DFT results

rev-vdW-DF2 run on bare Cu(100) surface, ordered monolayer of the alcohol C18H38O (R-OH → RO* + ½ H2, R = octadecyl), areal density 3.94 nm⁻², 1-molecule supercell (remark: this kind of calculation missed its lab check; such tilts were far too large) finished: polar angle of the tail axis measured from the substrate normal = 47 degrees
PBEsol on HSE06 geometries run on wurtzite aluminum nitride, complex formed by a N-site vacancy and an Y substitutional on Al (V_N–Y_Al), charge -2, spin 1/2, about Cs symmetry, nucleus: Al with 3 N at 1.93 to 1.98 Å, 2.8 Å from the atom with the most spin finished: ²⁷Al nuclear quadrupole coupling constant (NQCC) = -8.96 MHz, Voronoi spin population of the atom = 0.081 electrons